Relaxed structures from a DFT study of Li on Zr's site in HfZrO4 (P21)

They can include metastable forms and reference structures, such as a clean host or a free molecule. Learned potentials proposed many of the starting structures, and made any amorphous part.

A periodic cell (Hf16LiO64Zr15, charge -3), relaxed in r2SCAN with forces of up to 0.11 eV/Å left:
96
Lattice="-0.0046 0 10.5321 10.0993 0 5.2652 -0.0023 10.1551 5.266" pbc="T T T"
O 2.174 0.503 1.908
Li 1.368 2.318 2.531
Zr 3.854 0 2.801
O 2.932 3.255 3.384
O 0.168 1.273 3.948
O 5.242 1.275 3.87
O 0.195 6.398 3.85
O 0.049 3.926 4.173
O 2.875 0.708 4.587
O 7.874 0.739 4.551
O 2.844 5.806 4.572
Hf 3.846 2.55 5.052
Hf 6.216 0.009 5.447
Hf 1.139 0.062 5.412
Hf 1.151 5.081 5.421
O 2.162 8.269 5.918
O 7.208 3.242 5.95
O 2.177 3.273 5.967
O 9.84 1.225 6.445
O 4.837 1.265 6.477
O 4.849 6.345 6.452
O 4.85 3.816 6.663
O 2.136 0.709 7.19
O 7.2 0.701 7.191
O 2.14 5.768 7.201
O 7.205 5.766 7.192
Zr 6.216 2.539 7.723
Zr 1.189 7.628 7.722
Zr 6.238 7.608 7.731
Zr 1.182 2.567 7.752
Zr 8.969 5.046 8.048
Zr 3.851 0.024 8.067
Zr 8.977 0.079 8.065
Zr 3.852 5.086 8.067
O 2.922 3.228 8.58
O 7.907 3.236 8.602
O 2.913 8.28 8.588
O 7.939 8.341 8.59
O 5.233 1.26 9.127
O 5.223 6.343 9.102
O 0.161 6.365 9.121
O 0.181 1.302 9.156
O 0.24 3.822 9.31
O 5.237 3.817 9.348
O 0.208 8.896 9.313
O 5.25 8.875 9.346
O 7.87 0.74 9.824
O 2.831 0.768 9.831
O 2.833 5.84 9.815
O 7.875 5.868 9.82
Hf 8.951 2.547 10.344
Hf 8.922 7.628 10.349
Hf 3.853 2.561 10.394
Hf 3.859 7.608 10.366
Hf 6.208 0.005 10.694
Hf 6.238 5.08 10.695
Hf 1.156 0.026 10.751
Hf 1.17 5.052 10.761
O 7.275 3.293 11.244
O 2.302 3.426 11.207
O 2.189 8.387 11.21
O 7.242 8.356 11.223
O 4.849 1.274 11.735
O 4.881 6.351 11.685
O 9.887 6.35 11.72
O 9.877 1.31 11.783
O 9.906 8.872 11.934
O 4.925 3.81 11.954
O 9.929 3.824 11.978
O 4.858 8.885 11.95
O 7.194 0.7 12.447
O 7.219 5.787 12.459
O 2.163 5.879 12.452
Zr 6.254 2.55 13.019
Zr 6.225 7.612 13.002
Zr 1.157 7.683 12.976
Zr 3.777 4.981 13.325
Zr 8.927 5.088 13.335
Zr 8.911 0.049 13.356
O 7.963 3.251 13.892
O 2.88 8.349 13.871
O 7.935 8.332 13.864
O 5.201 6.33 14.368
O 5.287 3.803 14.603
O 0.175 8.926 14.587
O 5.236 8.883 14.597
O 7.886 5.831 15.102
Hf 3.861 7.596 15.604
Hf 8.924 7.637 15.608
Hf 8.972 2.571 15.686
Hf 6.218 5.068 15.967
O 7.235 8.346 16.484
O 9.905 6.421 17.012
O 9.784 3.907 17.076
O 4.857 8.875 17.197
O 9.891 8.944 17.171

A periodic cell (Hf16LiO64Zr15, charge -1), relaxed in r2SCAN with forces of up to 0.30 eV/Å left:
96
Lattice="-0.0046 0 10.5321 10.0993 0 5.2652 -0.0023 10.1551 5.266" pbc="T T T"
O 2.144 0.361 1.938
Li 0.949 2.326 2.502
O 0.205 6.41 3.85
O 0.157 1.281 3.949
O 5.266 1.272 3.914
O 0.073 3.929 4.181
O 2.862 0.8 4.545
O 2.85 5.752 4.487
O 7.91 0.733 4.566
Hf 3.937 2.44 5.234
Hf 1.143 0.085 5.401
Hf 1.165 5.106 5.417
O 7.18 3.224 5.929
O 2.222 3.276 5.879
O 2.145 8.199 5.892
O 4.879 1.227 6.518
O 9.876 1.249 6.456
O 4.845 6.302 6.451
O 4.858 3.764 6.732
O 7.219 0.691 7.201
O 2.195 0.769 7.173
O 7.193 5.739 7.179
O 2.153 5.752 7.202
Zr 1.198 7.647 7.712
Zr 6.246 7.583 7.746
Zr 6.28 2.527 7.759
Zr 1.186 2.574 7.758
Zr 8.99 0.075 8.071
Zr 3.851 5.089 8.104
Zr 8.979 5.055 8.065
Zr 3.853 10.132 8.075
O 7.951 3.236 8.594
O 2.928 8.247 8.608
O 7.936 8.347 8.6
O 2.875 3.261 8.726
O 0.185 1.324 9.141
O 5.224 6.331 9.132
O 0.175 6.371 9.148
O 5.233 1.257 9.156
O 0.243 3.829 9.348
O 5.283 3.794 9.349
O 0.218 8.905 9.312
O 5.238 8.87 9.361
O 7.87 0.74 9.837
O 2.832 5.809 9.845
O 7.892 5.863 9.809
O 2.841 0.776 9.855
Hf 8.943 7.631 10.348
Hf 3.975 2.515 10.368
Hf 8.969 2.553 10.36
Hf 3.848 7.61 10.379
Hf 6.272 5.078 10.702
Hf 1.088 5.151 10.749
Hf 6.265 10.124 10.71
Hf 1.165 0.014 10.755
O 7.25 8.333 11.227
O 2.208 8.45 11.218
O 7.292 3.29 11.253
O 2.389 3.43 11.451
O 4.867 6.341 11.722
O 9.889 6.353 11.736
O 4.852 1.254 11.763
O 9.904 1.317 11.786
O 4.954 3.814 11.935
O 9.896 8.874 11.922
O 9.956 3.824 12
O 4.876 8.873 11.97
O 2.163 5.961 12.386
O 7.199 0.721 12.465
O 7.221 5.793 12.46
O 2.586 3.36 12.945
Zr 6.243 2.541 13.028
Zr 6.257 7.631 13.02
Zr 1.155 7.711 12.979
Zr 3.835 5.136 13.208
Zr 8.924 5.099 13.341
Zr 8.919 0.051 13.352
Zr 3.85 10.138 13.363
O 7.906 3.296 13.924
O 2.891 8.34 13.878
O 7.948 8.348 13.877
O 5.241 6.327 14.375
O 4.987 3.783 14.593
O 0.185 8.941 14.58
O 5.237 8.873 14.622
O 7.879 5.835 15.11
Hf 3.871 7.562 15.618
Hf 8.915 7.662 15.608
Hf 8.976 2.569 15.691
Hf 6.206 5.039 15.967
Hf 6.233 10.13 15.986
O 7.242 8.349 16.508
O 9.887 6.439 17.015
O 9.828 3.904 17.094
O 4.857 8.841 17.214
O 9.898 8.959 17.165

A periodic cell (Hf16LiO64Zr15, charge +1), relaxed in r2SCAN with forces of up to 0.49 eV/Å left:
96
Lattice="-0.0046 0 10.5321 10.0993 0 5.2652 -0.0023 10.1551 5.266" pbc="T T T"
O 2.296 0.883 1.897
Li 0.73 2.655 2.696
O 0.18 6.393 3.833
O 5.294 1.262 3.874
O 0.164 1.284 3.955
O 0.072 3.911 4.154
O 2.824 5.792 4.494
O 2.906 0.696 4.556
O 7.932 0.737 4.567
Hf 3.896 2.44 5.141
Hf 1.149 0.071 5.4
Hf 1.139 5.097 5.407
O 2.224 3.283 5.9
O 7.225 3.267 5.923
O 2.246 8.481 6.006
O 9.889 1.262 6.445
O 4.85 6.313 6.437
O 4.872 1.253 6.465
O 4.84 3.774 6.675
O 7.215 0.711 7.191
O 2.191 0.765 7.169
O 7.192 5.725 7.169
O 2.168 5.822 7.16
Zr 1.185 2.58 7.732
Zr 6.276 2.555 7.699
Zr 1.19 7.65 7.709
Zr 6.282 7.547 7.752
Zr 8.968 5.044 8.034
Zr 8.988 0.101 8.065
Zr 3.846 5.079 8.069
Zr 4.011 10.1 8.118
O 7.976 3.219 8.562
O 2.892 8.357 8.61
O 7.95 8.357 8.591
O 2.837 3.295 8.805
O 0.198 1.325 9.131
O 5.229 1.262 9.12
O 5.179 6.332 9.119
O 0.134 6.396 9.112
O 5.304 3.796 9.283
O 0.222 3.851 9.323
O 0.219 8.915 9.298
O 5.267 8.864 9.365
O 2.824 0.801 9.842
O 7.877 0.753 9.833
O 2.793 5.829 9.823
O 7.853 5.88 9.78
Hf 4.05 2.446 10.293
Hf 8.922 7.632 10.334
Hf 8.947 2.546 10.362
Hf 3.839 7.617 10.366
Hf 1.002 5.253 10.65
Hf 1.104 0.045 10.664
Hf 6.227 5.097 10.667
Hf 6.289 10.142 10.72
O 7.232 3.312 11.227
O 7.257 8.342 11.235
O 2.19 8.374 11.235
O 4.916 1.218 11.735
O 4.832 6.347 11.725
O 9.889 6.373 11.712
O 9.91 1.326 11.782
O 4.776 3.794 11.857
O 9.945 8.913 11.927
O 9.941 3.835 11.975
O 4.87 8.878 11.963
O 2.514 2.338 12.194
O 2.121 5.759 12.375
O 7.175 5.784 12.437
O 7.227 0.748 12.454
Zr 6.241 2.565 12.979
Zr 6.246 7.641 13.015
Zr 1.153 7.669 12.977
Zr 8.918 0.057 13.326
Zr 3.85 5.147 13.252
Zr 8.879 5.095 13.308
Zr 3.84 10.126 13.323
O 2.734 3.054 13.479
O 7.913 3.282 13.89
O 2.868 8.322 13.887
O 7.924 8.388 13.87
O 5.213 6.349 14.368
O 5.072 3.797 14.555
O 0.199 8.932 14.58
O 5.211 8.882 14.636
O 7.865 5.856 15.079
Hf 3.866 7.603 15.644
Hf 8.899 7.695 15.583
Hf 8.978 2.573 15.674
Hf 6.195 5.053 15.94
Hf 6.27 10.107 15.978
O 7.254 8.35 16.517
O 9.849 6.459 16.989
O 9.959 3.905 17.082
O 4.907 8.828 17.247
O 9.917 8.96 17.169

A periodic cell (Hf16LiO64Zr15, charge +1, atomic moments summing to 1.7 μB), relaxed in r2SCAN with forces of up to 0.51 eV/Å left:
96
Lattice="-0.0046 0 10.5321 10.0993 0 5.2652 -0.0023 10.1551 5.266" pbc="T T T"
Li 0.643 2.593 2.597
O 0.196 6.412 3.842
O 0.164 1.3 3.937
O 5.256 1.309 3.876
O 0.12 3.918 4.135
O 2.866 0.726 4.511
O 2.861 5.797 4.506
O 7.931 0.759 4.568
Hf 3.91 2.485 5.162
Hf 6.264 0.016 5.423
Hf 1.13 0.084 5.393
Hf 1.159 5.129 5.422
O 2.222 3.29 5.921
O 7.238 3.279 5.933
O 2.144 8.288 5.859
O 4.864 6.321 6.444
O 4.863 1.268 6.473
O 9.959 1.307 6.461
O 4.851 3.788 6.686
O 7.216 0.716 7.179
O 2.176 0.759 7.176
O 2.15 5.796 7.196
O 7.209 5.756 7.177
O 1.996 9.975 7.216
Zr 1.181 2.601 7.726
Zr 6.28 2.563 7.711
Zr 6.246 7.583 7.738
Zr 1.185 7.734 7.694
Zr 8.992 0.103 8.047
Zr 8.991 5.071 8.039
Zr 3.836 5.105 8.085
Zr 3.912 10.105 8.099
O 7.997 3.232 8.549
O 2.98 8.15 8.6
O 7.927 8.364 8.581
O 2.846 3.273 8.793
O 0.172 1.345 9.115
O 5.206 1.29 9.133
O 5.22 6.345 9.136
O 0.17 6.433 9.119
O 5.309 3.803 9.295
O 0.235 3.874 9.31
O 0.21 8.934 9.284
O 5.235 8.918 9.318
O 7.873 0.769 9.817
O 7.891 5.844 9.796
O 2.804 0.808 9.93
O 2.852 5.742 9.89
Hf 4.034 2.481 10.308
Hf 8.959 2.575 10.347
Hf 8.91 7.638 10.327
Hf 3.853 7.615 10.369
Hf 1.058 0.025 10.638
Hf 1.019 5.273 10.648
Hf 6.244 5.103 10.676
O 7.231 3.306 11.223
O 7.197 8.337 11.185
O 2.175 8.371 11.207
O 4.879 1.232 11.744
O 4.861 6.375 11.739
O 9.898 6.389 11.725
O 9.9 1.34 11.768
O 9.806 8.901 11.838
O 4.783 3.821 11.878
O 4.85 8.914 11.938
O 9.933 3.851 11.958
O 2.126 5.78 12.401
O 7.195 5.805 12.442
O 7.199 0.752 12.457
O 2.752 2.282 12.599
Zr 6.241 2.581 12.995
Zr 1.157 7.69 12.968
Zr 6.262 7.681 12.979
Zr 8.902 0.066 13.311
Zr 8.907 5.129 13.306
Zr 3.888 5.225 13.257
Zr 3.838 10.146 13.323
O 2.838 3.167 13.618
O 7.919 3.303 13.889
O 2.897 8.328 13.862
O 7.941 8.386 13.857
O 5.251 6.396 14.383
O 0.179 8.939 14.525
O 5.084 3.84 14.563
O 5.241 8.919 14.592
O 7.899 5.86 15.091
Hf 3.94 7.604 15.613
Hf 8.896 7.707 15.585
Hf 8.991 2.598 15.656
Hf 6.234 5.068 15.961
Hf 6.257 10.141 15.974
O 7.231 8.372 16.499
O 9.86 6.474 16.999
O 9.99 3.915 17.071
O 9.9 8.974 17.146
O 4.848 8.844 17.189

A periodic cell (Hf16LiO64Zr15, charge +3), relaxed in r2SCAN with forces of up to 0.36 eV/Å left:
96
Lattice="-0.0046 0 10.5321 10.0993 0 5.2652 -0.0023 10.1551 5.266" pbc="T T T"
O 2.078 0.446 1.937
Li 1.029 2.257 2.188
Zr 3.831 0.007 2.815
O 2.367 3.347 3.163
O 1.236 3.732 3.69
O 5.221 1.279 3.932
O 0.185 6.163 3.857
O 0.123 1.361 3.997
O 2.811 0.881 4.542
O 7.876 0.757 4.553
Hf 3.942 2.472 5.265
Hf 1.136 0.072 5.43
Hf 1.262 5.158 5.516
O 2.196 8.322 5.949
O 7.235 3.268 5.988
O 2.264 3.361 5.993
O 9.831 1.224 6.412
O 4.902 1.265 6.543
O 4.859 6.319 6.456
O 4.912 3.775 6.743
O 7.224 0.711 7.218
O 2.207 0.798 7.152
O 2.185 5.833 7.191
O 7.194 5.788 7.151
Zr 1.151 2.557 7.722
Zr 6.209 7.628 7.748
Zr 6.315 2.533 7.797
Zr 1.154 7.673 7.762
Zr 8.868 5.082 7.94
Zr 3.856 0.007 8.096
Zr 8.998 0.078 8.054
Zr 3.891 5.085 8.09
O 2.882 8.329 8.647
O 7.932 8.3 8.605
O 2.874 3.253 8.662
O 8.136 3.262 8.681
O 0.182 1.26 9.13
O 5.228 6.349 9.136
O 0.165 6.377 9.13
O 5.231 1.27 9.167
O 0.208 3.821 9.226
O 0.205 8.938 9.333
O 5.234 8.897 9.346
O 5.269 3.806 9.355
O 2.835 0.745 9.847
O 7.831 0.705 9.844
O 2.832 5.847 9.809
O 7.873 5.81 9.803
Hf 3.901 2.527 10.381
Hf 3.867 7.627 10.375
Hf 8.898 7.565 10.363
Hf 8.779 2.377 10.47
Hf 1.141 5.075 10.706
Hf 6.227 5.087 10.705
Hf 6.236 10.137 10.728
O 2.228 3.342 11.204
O 7.259 8.361 11.224
O 7.148 3.264 11.257
O 2.223 8.442 11.264
O 9.903 3.817 11.718
O 4.864 6.363 11.737
O 4.805 1.258 11.793
O 9.883 1.259 11.829
O 9.922 6.369 11.753
O 9.89 8.881 11.934
O 4.797 3.8 11.996
O 4.878 8.896 11.961
O 7.227 5.822 12.425
O 2.187 5.869 12.391
O 7.211 0.75 12.455
Zr 6.189 2.539 13.049
Zr 1.153 7.619 12.986
Zr 6.275 7.665 13.015
Zr 8.909 5.107 13.315
Zr 3.901 5.208 13.27
O 7.888 3.305 13.892
O 2.867 8.335 13.894
O 7.962 8.359 13.877
O 5.266 6.357 14.38
O 5.013 3.805 14.62
O 0.182 8.81 14.604
O 5.236 8.884 14.611
O 2.876 5.846 15.051
O 7.879 5.834 15.079
Hf 8.955 2.565 15.634
Hf 3.905 7.611 15.634
Hf 8.907 7.652 15.615
Hf 6.2 5.052 15.951
Hf 6.158 10.132 16.008
Hf 1.133 10.154 15.964
O 7.23 8.369 16.516
O 9.901 6.389 16.992
O 9.834 3.863 17.071
O 4.835 8.872 17.216
O 9.911 8.904 17.188
Zr 8.901 10.136 18.622

A periodic cell (Hf16LiO64Zr15, charge -2, atomic moments summing to 0.8 μB), relaxed in r2SCAN with forces of up to 0.18 eV/Å left:
96
Lattice="-0.0046 0 10.5321 10.0993 0 5.2652 -0.0023 10.1551 5.266" pbc="T T T"
O 2.159 0.496 1.923
Li 1.225 2.306 2.491
O 2.778 3.283 3.347
O 0.17 1.284 3.936
O 5.231 1.286 3.855
O 0.201 6.4 3.851
O 0.053 3.927 4.169
O 7.878 0.738 4.547
O 2.883 0.715 4.58
O 2.863 5.78 4.551
Hf 3.903 2.511 5.1
Hf 1.145 0.069 5.401
Hf 1.149 5.098 5.413
O 7.197 3.235 5.945
O 2.202 3.273 5.883
O 2.166 8.258 5.919
O 9.842 1.233 6.448
O 4.844 1.26 6.464
O 4.854 6.335 6.451
O 4.856 3.801 6.687
O 2.143 0.721 7.186
O 7.196 0.696 7.196
O 2.144 5.758 7.194
O 7.205 5.762 7.191
Zr 6.229 2.532 7.74
Zr 1.185 7.626 7.723
Zr 6.246 7.604 7.735
Zr 1.167 2.561 7.752
Zr 8.974 5.046 8.049
Zr 3.846 0.007 8.067
Zr 8.984 0.082 8.063
Zr 3.853 5.091 8.078
Zr 3.846 10.145 8.059
O 2.9 3.237 8.586
O 7.912 3.242 8.599
O 2.918 8.268 8.588
O 7.946 8.341 8.592
O 0.177 1.31 9.147
O 5.209 1.264 9.12
O 5.225 6.345 9.115
O 0.167 6.36 9.126
O 0.238 3.82 9.319
O 0.216 8.899 9.312
O 5.253 8.878 9.346
O 5.233 3.812 9.365
O 2.828 0.749 9.831
O 7.869 0.749 9.819
O 2.837 5.827 9.826
O 7.874 5.869 9.823
Hf 8.955 2.548 10.338
Hf 8.933 7.632 10.345
Hf 3.855 2.543 10.389
Hf 3.857 7.613 10.361
Hf 6.218 0 10.696
Hf 6.247 5.08 10.7
Hf 6.232 10.151 10.707
Hf 1.156 0.029 10.756
Hf 1.17 5.04 10.771
O 7.269 3.299 11.245
O 2.2 8.396 11.215
O 7.251 8.357 11.224
O 2.285 3.368 11.256
O 4.849 1.268 11.727
O 4.866 6.346 11.712
O 9.886 6.353 11.721
O 9.881 1.312 11.775
O 9.909 8.874 11.932
O 4.893 3.803 11.985
O 9.951 3.829 11.978
O 4.871 8.884 11.953
O 7.196 0.708 12.448
O 2.177 5.878 12.448
O 7.213 5.793 12.464
Zr 6.257 2.55 13.013
Zr 6.252 7.637 13.004
Zr 1.16 7.687 12.974
Zr 8.914 0.047 13.347
Zr 3.846 5.107 13.3
Zr 8.927 5.093 13.338
O 7.951 3.266 13.893
O 2.895 8.327 13.868
O 7.948 8.338 13.872
O 5.222 6.351 14.372
O 5.212 3.812 14.603
O 0.185 8.931 14.582
O 5.24 8.887 14.603
O 7.886 5.829 15.106
Hf 3.874 7.602 15.621
Hf 8.933 7.636 15.611
Hf 8.969 2.574 15.686
Hf 6.224 5.058 15.976
O 7.243 8.35 16.489
O 9.923 6.413 17.007
O 9.783 3.897 17.085
O 4.86 8.866 17.197
O 9.898 8.944 17.168

A periodic cell (Hf16LiO64Zr15, atomic moments summing to 0.9 μB), relaxed in r2SCAN with forces of up to 0.42 eV/Å left:
96
Lattice="-0.0046 0 10.5321 10.0993 0 5.2652 -0.0023 10.1551 5.266" pbc="T T T"
O 2.134 0.362 1.941
Li 0.911 2.287 2.529
O 5.269 1.27 3.92
O 0.202 6.401 3.854
O 0.151 1.265 3.955
O 0.089 3.913 4.17
O 2.855 0.808 4.528
O 2.844 5.773 4.494
O 7.918 0.73 4.573
Hf 3.933 2.433 5.255
Hf 1.144 0.074 5.408
Hf 1.161 5.1 5.421
O 7.169 3.214 5.926
O 2.224 3.285 5.886
O 2.183 8.29 5.925
O 4.882 1.221 6.526
O 9.881 1.256 6.46
O 4.852 6.299 6.454
O 4.858 3.762 6.734
O 7.222 0.686 7.206
O 2.202 0.77 7.164
O 7.196 5.733 7.177
O 2.162 5.784 7.193
Zr 1.183 7.647 7.731
Zr 6.283 2.526 7.76
Zr 1.181 2.571 7.751
Zr 6.257 7.573 7.75
Zr 8.98 0.063 8.081
Zr 8.981 5.046 8.066
Zr 3.848 5.089 8.099
Zr 3.891 10.122 8.094
O 7.958 3.232 8.595
O 2.918 8.264 8.615
O 7.941 8.342 8.602
O 2.871 3.264 8.722
O 0.181 1.319 9.138
O 5.219 6.33 9.137
O 0.169 6.365 9.147
O 5.229 1.254 9.158
O 0.237 3.824 9.335
O 5.287 3.793 9.343
O 0.219 8.894 9.319
O 5.241 8.87 9.361
O 7.866 0.743 9.841
O 2.833 0.777 9.85
O 2.827 5.808 9.85
O 7.889 5.856 9.81
Hf 3.986 2.504 10.34
Hf 8.964 2.551 10.362
Hf 3.852 7.609 10.379
Hf 8.939 7.626 10.35
Hf 1.136 0.03 10.723
Hf 6.268 5.077 10.699
Hf 1.07 5.156 10.726
Hf 6.27 10.124 10.717
O 7.25 8.332 11.23
O 2.212 8.432 11.231
O 7.275 3.288 11.254
O 2.335 3.374 11.419
O 4.864 6.343 11.733
O 9.896 6.36 11.737
O 4.838 1.249 11.771
O 9.903 1.313 11.787
O 4.911 3.808 11.934
O 9.902 8.879 11.918
O 9.948 3.825 11.992
O 4.876 8.87 11.969
O 2.161 5.905 12.4
O 7.193 0.725 12.471
O 7.215 5.794 12.457
O 2.513 3.351 12.867
Zr 6.238 2.541 13.022
Zr 6.265 7.636 13.015
Zr 1.155 7.696 12.985
Zr 3.87 5.164 13.228
Zr 8.913 0.045 13.346
Zr 8.914 5.096 13.337
Zr 3.847 10.131 13.36
O 7.891 3.3 13.926
O 2.892 8.322 13.89
O 7.952 8.345 13.881
O 5.251 6.331 14.384
O 4.953 3.779 14.585
O 0.191 8.931 14.581
O 5.241 8.874 14.624
O 7.881 5.831 15.112
Hf 3.899 7.569 15.627
Hf 8.911 7.656 15.617
Hf 8.963 2.573 15.682
Hf 6.213 5.032 15.973
Hf 6.236 10.13 15.993
O 7.243 8.351 16.514
O 9.894 6.439 17.016
O 9.811 3.911 17.074
O 4.863 8.836 17.219
O 9.903 8.954 17.173

A periodic cell (Hf16LiO64Zr15, charge +2, atomic moments summing to 0.9 μB), relaxed in r2SCAN with forces of up to 0.34 eV/Å left:
96
Lattice="-0.0046 0 10.5321 10.0993 0 5.2652 -0.0023 10.1551 5.266" pbc="T T T"
O 2.245 0.98 1.919
Li 0.664 2.642 2.697
O 0.18 6.386 3.832
O 0.166 1.273 3.943
O 5.299 1.261 3.884
O 0.09 3.897 4.143
O 2.903 0.713 4.55
O 2.822 5.801 4.486
O 7.931 0.742 4.575
Hf 3.904 2.441 5.166
Hf 1.154 0.061 5.401
Hf 1.146 5.097 5.409
O 2.228 3.29 5.902
O 7.225 3.264 5.921
O 2.263 8.514 6.02
O 9.876 1.253 6.43
O 4.854 6.313 6.436
O 4.871 1.249 6.48
O 4.846 3.773 6.676
O 7.218 0.707 7.193
O 2.193 0.769 7.169
O 7.196 5.725 7.163
O 2.177 5.836 7.153
Zr 1.188 2.577 7.731
Zr 6.283 2.556 7.7
Zr 1.191 7.649 7.709
Zr 6.289 7.542 7.75
Zr 8.972 5.043 8.035
Zr 8.984 0.077 8.074
Zr 3.849 5.083 8.065
Zr 4.013 10.095 8.128
O 7.991 3.213 8.556
O 2.887 8.374 8.618
O 7.952 8.357 8.592
O 2.833 3.307 8.815
O 0.186 1.319 9.121
O 5.234 1.262 9.126
O 5.183 6.335 9.118
O 0.138 6.388 9.107
O 0.22 3.849 9.315
O 5.312 3.798 9.275
O 0.219 8.904 9.302
O 5.259 8.873 9.363
O 7.878 0.749 9.838
O 2.796 5.842 9.818
O 7.859 5.868 9.776
O 2.821 0.81 9.852
Hf 4.06 2.454 10.274
Hf 8.92 7.624 10.332
Hf 8.95 2.548 10.362
Hf 3.84 7.614 10.367
Hf 1.102 0.034 10.641
Hf 1.015 5.245 10.635
Hf 6.226 5.097 10.667
Hf 6.266 10.132 10.739
O 7.228 3.306 11.226
O 7.258 8.348 11.232
O 2.199 8.374 11.244
O 4.895 1.217 11.746
O 4.835 6.352 11.727
O 9.892 6.373 11.71
O 9.912 1.316 11.771
O 4.763 3.794 11.851
O 9.95 8.913 11.922
O 9.941 3.83 11.968
O 4.874 8.878 11.969
O 2.501 2.374 12.229
O 2.126 5.748 12.371
O 7.178 5.784 12.43
O 7.229 0.749 12.468
Zr 6.231 2.57 12.977
Zr 6.249 7.636 13.016
Zr 1.163 7.656 12.976
Zr 8.934 0.039 13.307
Zr 8.882 5.094 13.302
Zr 3.865 5.171 13.251
Zr 3.837 10.125 13.328
O 2.708 3.06 13.465
O 7.903 3.282 13.887
O 2.867 8.326 13.895
O 7.929 8.38 13.871
O 5.219 6.352 14.371
O 5.044 3.796 14.549
O 0.199 8.924 14.574
O 5.21 8.883 14.641
O 7.866 5.849 15.074
Hf 8.897 7.679 15.583
Hf 8.978 2.592 15.658
Hf 3.866 7.605 15.651
Hf 6.198 5.055 15.94
Hf 6.258 10.103 15.99
O 7.259 8.357 16.516
O 9.857 6.436 16.983
O 9.977 3.879 17.081
O 9.925 8.942 17.17
O 4.916 8.828 17.254

A periodic cell (Hf16LiO64Zr15, charge -2, atomic moments summing to 0.8 μB), relaxed in r2SCAN with forces of up to 0.19 eV/Å left:
96
Lattice="-0.0046 0 10.5321 10.0993 0 5.2652 -0.0023 10.1551 5.266" pbc="T T T"
O 2.146 0.46 1.938
Li 1.097 2.424 2.527
O 2.796 3.296 3.353
O 0.175 1.297 3.938
O 5.238 1.297 3.867
O 0.207 6.406 3.854
O 0.08 3.921 4.156
O 2.87 5.779 4.55
O 2.892 0.73 4.586
O 7.886 0.747 4.553
Hf 3.912 2.519 5.111
Hf 6.238 0.006 5.445
Hf 1.15 0.08 5.401
Hf 1.153 5.107 5.415
O 2.21 3.28 5.886
O 2.159 8.245 5.911
O 7.21 3.249 5.954
O 9.841 1.239 6.456
O 4.851 1.271 6.475
O 4.859 6.342 6.453
O 4.867 3.808 6.692
O 2.147 0.727 7.191
O 7.203 0.704 7.2
O 2.148 5.763 7.197
O 7.212 5.774 7.195
Zr 6.237 2.54 7.747
Zr 1.194 7.642 7.722
Zr 6.247 7.615 7.736
Zr 1.176 2.569 7.754
Zr 8.981 5.057 8.049
Zr 3.852 0.018 8.074
Zr 8.991 0.091 8.07
Zr 3.857 5.1 8.081
Zr 3.844 10.154 8.063
O 2.908 3.244 8.587
O 7.922 3.252 8.604
O 2.929 8.268 8.589
O 7.949 8.349 8.595
O 5.218 1.271 9.128
O 0.174 6.37 9.129
O 5.234 6.352 9.118
O 0.181 1.321 9.152
O 0.243 3.832 9.324
O 0.221 8.909 9.313
O 5.256 8.889 9.347
O 5.24 3.819 9.37
O 2.832 0.761 9.84
O 7.876 0.756 9.829
O 2.845 5.835 9.83
O 7.887 5.869 9.827
Hf 8.963 2.559 10.34
Hf 8.938 7.64 10.348
Hf 3.861 2.553 10.393
Hf 3.863 7.621 10.363
Hf 6.221 0.009 10.701
Hf 6.255 5.088 10.704
Hf 1.158 0.037 10.764
Hf 1.179 5.051 10.771
O 7.276 3.304 11.25
O 2.203 8.406 11.215
O 7.251 8.36 11.223
O 2.302 3.392 11.255
O 4.847 1.278 11.739
O 4.876 6.356 11.713
O 9.893 6.361 11.725
O 9.887 1.321 11.778
O 9.906 8.881 11.93
O 4.901 3.812 11.991
O 9.957 3.838 11.976
O 4.874 8.895 11.954
O 7.196 0.713 12.456
O 7.219 5.801 12.469
O 2.184 5.892 12.452
Zr 6.265 2.558 13.021
Zr 6.258 7.647 13.007
Zr 1.165 7.698 12.976
Zr 8.919 0.056 13.349
Zr 3.853 5.122 13.296
Zr 8.935 5.101 13.342
O 7.96 3.272 13.897
O 2.901 8.337 13.869
O 7.953 8.347 13.874
O 5.225 6.361 14.374
O 5.221 3.821 14.608
O 0.188 8.939 14.583
O 5.245 8.896 14.604
O 7.893 5.838 15.109
Hf 3.876 7.609 15.621
Hf 8.939 7.646 15.613
Hf 8.977 2.582 15.691
Hf 6.232 5.067 15.981
O 7.246 8.358 16.492
O 9.926 6.418 17.009
O 9.813 3.889 17.106
O 4.86 8.875 17.197
O 9.902 8.952 17.171
